Computed values

- Cs₂Pd in P6₃/mmc, hexagonal: DFT-r2SCAN mean atomic volume 41.3 Å3/atom